First-principles data

Within r²SCAN, SrNiPdGaSi (P4/nmm) (superlattice with a 1 + 1 repeat) is found to have a volume of 18.0 Å³ per atom.
Within PET-OMat-S (machine-learned potential), NbWC$_{2}$ (Pmc2$_{1}$) (superlattice with a 2 + 2 repeat) is found to have a volume of 11.1 Å³ per atom.
Ti$_{2}$TaWMo$_{2}$Co$_{2}$ (Pmm2) (superlattice with a 2 + 2 repeat) was studied in MACE-MPA-0 (machine-learned potential), where its volume equals 15.0 Å³ per atom.
Within AM05, ZrTa2N (P4/nmm) is found to have a density of states within about 0.4 eV of the Fermi level of 0.682 states/eV per atom.
VCuIn (P4/nmm) was studied in optB88-vdW (remark: doubtful: it includes the strain energy of another functional's geometry), where its formation energy equals 0.11 eV per atom.
HgInGaS$_{4}$ (I-4) (superlattice with a 1 + 1 repeat) was studied in PET-OMat-S (machine-learned potential), where its elastic constant C44 equals 25.34 GPa, its highest zone-centre vibration of the computed cell equals 328.7 cm⁻¹, its Poisson's ratio (Hill average) equals 0.274, its longitudinal speed of sound in a polycrystal equals 3.396 km/s, its transverse speed of sound in a polycrystal equals 1.896 km/s and its elastic Debye temperature equals 212.9 K.
Within PET-OMat-S (machine-learned potential), Sc$_{2}$GeTe (R-3m) is found to have a volume of 23.5 Å³ per atom.
Within r²SCAN, BaSbO3 (C2/m) is found to have a volume of 15.2 Å³ per atom.
Within SCAN, FeRuSi4 (Pmma) (2 + 2 superlattice) is found to have a formation energy of -0.36 eV per atom.
Within r²SCAN, Hf$_{2}$Ni$_{8}$AgHg (Pmn2$_{1}$) (superlattice with a 2 + 2 repeat) is found to have a mean distance from Ag to its 16 nearest neighbours of 2.834 Å.
Within r²SCAN+D4, ordered NaCuBr$_{0.5}$Cl$_{0.5}$I (P3m1) (superlattice with a 2 + 2 repeat) is found to have a mean electron effective mass of 0.29 electron masses.
Within PET-OMat-S (machine-learned potential), HfTiWAl2Ga (P2/m) (2 + 2 superlattice) is found to have a volume of 16.9 Å³ per atom.